r²SCAN+rVV10//PBE0-D3(BJ) gives the gas-phase reaction Pt(acac)2 → Pt(acac)(CH3) + CH3C(O)CHCO (acac: acetylacetonate) (remark: the same calculation in ωB97M-V missed its lab check on main-group barriers; the saddle lies below the separated products; a bond opens before this saddle, over an unknown barrier) an activation enthalpy at 298 K (one step) of 171.5 kJ/mol.
PBE0-D3(BJ) gives the gas-phase reaction AlF3 + H2S → AlF2(SH) + HF (remark: not checked against measurements; the saddle lies below the separated products; the barrier from the reactants' complex may be much higher) an activation enthalpy at 298 K (one step, from separated reactants) of -13.9 kJ/mol and an activation entropy at 298 K and 1 bar (one step, from separated reactants) of -139 J/(mol K).
r²SCAN-D4//PBE0-D3(BJ) predicts that the gas-phase reaction GaH2I → GaH + HI (remark: not checked against measurements; the saddle lies below the separated products) has an activation enthalpy at 298 K (one step) of 177.1 kJ/mol.
r²SCAN-D4//PBE0-D3(BJ) predicts that the gas-phase reaction Bi(NEtMe)3 → Bi(NHMe)(NEtMe)2 + C2H4 (remark: not checked against measurements) has an activation enthalpy at 298 K (one step) of 232.0 kJ/mol.
PBE0-D3(BJ) predicts that the gas-phase reaction GeH3(NHMe) → GeH4 + HN=CH2 (remark: not checked against measurements) has an activation enthalpy at 298 K (one step) of 335.0 kJ/mol and an activation entropy at 298 K and 1 bar (one step) of -9 J/(mol K).
CCSD(T)//PBE0-D3(BJ) predicts that the gas-phase reaction AlHI2 → AlI + HI (remark: the same calculation in ωB97M-V missed its lab check on main-group barriers) has an activation enthalpy at 298 K (one step) of 242.7 kJ/mol.
r²SCAN-D4//PBE0-D3(BJ) predicts that the gas-phase reaction TiCp2HMe → TiCp2 + CH4 (remark: not checked against measurements; the products need a change of spin) has an activation enthalpy at 298 K (one step) of 66.0 kJ/mol.
ωB97M(2)//PBE0-D3(BJ) gives the gas-phase reaction Ti(nPr)(NMe2)3 → TiH(NMe2)3 + propene (remark: not checked against measurements) an activation enthalpy at 298 K (one step) of 143.9 kJ/mol.
PBE0-D3(BJ)//ωB97X-D3(BJ) predicts that the reaction of Ga(C2H5)3 with HI to form Ga(C2H5)2I and C2H6 in the gas phase (remark: the same calculation in ωB97M-V missed its lab check on activation energies) has an activation enthalpy at 298 K (from separated reactants, singlet path) of -9.8 kJ/mol.
PW6B95-D3(BJ)//ωB97X-D3(BJ) gives the protonolysis reaction TaF5 + CH3CH(CH3)OH → Ta(CH3CH(CH3)O)F4 + HF in the gas phase (remark: the same calculation in ωB97M-V missed its lab check on activation energies; the saddle lies below the separated products) an activation enthalpy at 298 K (from separated reactants, singlet path) of -14.8 kJ/mol.
ωB97M-V//PBE0-D3(BJ) gives the gas-phase reaction SiI3OCH3 → SiIOCH3 + I2 (remark: this method missed its lab check on main-group barriers; the program warned about an electronic state) an activation enthalpy at 298 K (one step) of 309.2 kJ/mol.
RPBE//PBE0-D3(BJ) predicts that the gas-phase reaction AlH2(MeCp) → AlH + cyclo[C(CH3)CHCH2CHCH] (remark: the same calculation in ωB97M-V missed its lab check on main-group barriers; a bond opens before this saddle, over an unknown barrier) has an activation enthalpy at 298 K (one step) of 182.5 kJ/mol.
r²SCAN-D4//ωB97M-V gives the gas-phase reaction RhF3 + NH3 → RhF2(NH2) + HF (remark: not checked against measurements; the saddle lies below the separated products; the reactants first form a complex; the barrier from the reactants' complex may be much higher) an activation enthalpy at 298 K (one step, from separated reactants) of -60.0 kJ/mol.
r²SCAN-D4//ωB97X-D3(BJ) gives the gas-phase oxygen transfer Ir(acac) + N2O → IrO(acac) + N2 (acac: acetylacetonate) (remark: the same calculation in ωB97M-V missed its lab check on activation energies; strong spin-orbit coupling is left out) an activation enthalpy at 298 K (from separated reactants, singlet path) of -92.3 kJ/mol.
CCSD(T)//PBE0-D3(BJ) gives the gas-phase reaction SiH3Me + HF → SiH2MeF + H2 (remark: not checked against measurements; the barrier from the reactants' complex may be much higher) an activation enthalpy at 298 K (one step, from separated reactants) of 132.9 kJ/mol.
r²SCAN-D4//PBE0-D3(BJ) gives the gas-phase reaction GeH3(iBu) → GeH2 + isobutane (remark: the same calculation in ωB97M-V missed its lab check) an activation enthalpy at 298 K (one step) of 224.1 kJ/mol.
r²SCAN-D4//ωB97X-D3(BJ) gives the gas-phase reaction CoCp(CO) + SiH3OH → CoH(OSiH3)Cp(CO) (second reactant: a molecular model of a lone silanol, in its smallest model; surface modeled: silica) (remark: not checked against measurements) an activation enthalpy at 298 K (from separated reactants, singlet path) of 36.6 kJ/mol.
r²SCAN-D4//ωB97X-D3(BJ) (ωB97X-V for some structures) predicts that the gas-phase oxidative addition MoCp(CO)(NO) + CH3OH → MoH(CH3O)Cp(CO)(NO) (remark: the same calculation in ωB97M-V missed its lab check on activation energies) has an activation enthalpy at 298 K (from separated reactants, singlet path) of -35.7 kJ/mol.
PW6B95-D3(BJ)//ωB97X-D3(BJ) predicts that the reaction of SiH2Cl2 with HN(CH3)2 to form SiH2ClN(CH3)2 and HCl in the gas phase (remark: the same calculation in ωB97M-V missed its lab check on activation energies; the saddle lies below the separated products) has an activation enthalpy at 298 K (from separated reactants, singlet path) of 8.9 kJ/mol.
PW6B95-D3(BJ)//ωB97X-D3(BJ) gives the gas-phase protolysis Si(CH3)3(N(CH3)2) + HCl → SiCl(CH3)3 + HN(CH3)2 (remark: the same calculation in ωB97M-V missed its lab check on activation energies) an activation enthalpy at 298 K (from separated reactants, singlet path) of 7.9 kJ/mol.
ωB97M-V//PBE0-D3(BJ) gives the gas-phase reaction Hf(NEt2)4 + H2O → Hf(NEt2)3(OH) + HNEt2 (remark: not checked against measurements; the reactants first form a complex; the barrier from the reactants' complex may be much higher) an activation enthalpy at 298 K (one step, from separated reactants) of -26.1 kJ/mol, a Gibbs energy of activation at 298 K and 1 bar (one step, from separated reactants) of 23 kJ/mol, a Gibbs energy of activation at 500 K and 1 bar (one step, from separated reactants) of 57 kJ/mol and a Gibbs energy of activation at 700 K and 1 bar (one step, from separated reactants) of 90 kJ/mol.
ωB97M(2)//PBE0-D3(BJ) gives the gas-phase reaction Al(Me-amd)Cl2 → Al(CH3)Cl2 + CH3NCNCH3 (Me-amd: N,N'-dimethylacetamidinate) (remark: the same calculation in ωB97M-V missed its lab check on main-group barriers; the saddle lies below the separated products; a bond opens before this saddle, over an unknown barrier) an activation enthalpy at 298 K (one step) of 257.4 kJ/mol.
r²SCAN-D4//PBE0-D3(BJ) gives the gas-phase reaction Zr(iPr)Cl3 → ZrHCl3 + propene (remark: not checked against measurements; the saddle lies below the separated products) an activation enthalpy at 298 K (one step) of 113.2 kJ/mol.
PBE0-D3(BJ)//ωB97X-D3(BJ) gives the gas-phase silylation TiCpCl3 + Si2H6 → Ti(SiH3)CpCl2 + SiH3Cl (remark: not checked against measurements) an activation enthalpy at 298 K (from separated reactants, singlet path) of 181.0 kJ/mol.
r²SCAN-D4//ωB97X-D3(BJ) predicts that the gas-phase protolysis CoCp(CO)2 + HI → CoI(CO)2 + CpH (remark: the same calculation in ωB97M-V missed its lab check on activation energies) has an activation enthalpy at 298 K (from separated reactants, singlet path) of 77.2 kJ/mol.
CCSD(T)//PBE0-D3(BJ) predicts that the gas-phase reaction ZnBr2 + H2S → ZnBr(SH) + HBr (remark: not checked against measurements; the saddle lies below the separated products; the barrier from the reactants' complex may be much higher) has an activation enthalpy at 298 K (one step, from separated reactants) of 41.5 kJ/mol.
PBE0-D3(BJ)//ωB97X-D3(BJ) gives the gas-phase reaction MoO2Br2 + SiH(OSiH3)3 → MoH(O)2Br + SiBr(OSiH3)3 (second reactant: a molecular model of a hydride; surface modeled: silica) (remark: not checked against measurements) an activation enthalpy at 298 K (from separated reactants, singlet path) of 87.1 kJ/mol.
ωB97M-V//PBE0-D3(BJ) gives the gas-phase reaction CHF3 → CF2 + HF (remark: this method missed its lab check on main-group barriers) an activation enthalpy at 298 K (one step) of 297.9 kJ/mol.
ωB97M-V//ωB97X-D3(BJ) predicts that the vapor-phase conversion of Co(CH2CHCH2)(CO)2 into Co(CH2CHCH2)(SiH3)2(CO)2 via Si2H6 oxidative addition (remark: this method missed its lab check on activation energies) has an activation enthalpy at 298 K (from separated reactants, singlet path) of 28.1 kJ/mol.
ωB97M-V//ωB97X-D3(BJ) (ωB97X-V for some structures) gives the ligand redistribution RuOF4(g) + Al(CH3)3(g) → RuO(CH3)F3(g) + Al(CH3)2F(g) (remark: not checked against measurements) an activation enthalpy at 298 K (from separated reactants, singlet path) of -27.9 kJ/mol.
PBE0-D3(BJ)//ωB97X-D3(BJ) gives the gas-phase reaction MoH2Cp2 + HOSiH2OSiH2OH → MoH(OSiH2OSiH2OH)Cp2 + H2 (second reactant: a molecular model of a pair of neighbouring silanols; surface modeled: silica) (remark: not checked against measurements; a proton relay through the neighboring OH wasn't searched, and can be far lower) an activation enthalpy at 298 K (from separated reactants, singlet path) of 147.8 kJ/mol.
CCSD(T)//PBE0-D3(BJ) gives the gas-phase reaction Hf(OMe)4 + H2S → Hf(OMe)3(SH) + MeOH (remark: not checked against measurements; the saddle lies below the separated products; the barrier from the reactants' complex may be much higher) an activation enthalpy at 298 K (one step, from separated reactants) of 15.8 kJ/mol.